WC run on FeTa (space group Pm-3m) (remark: doubtful: it includes the strain energy of another functional's geometry) finished: ΔE_mix vs. Im-3m Ta and Im-3m Fe = -190.3 meV/atom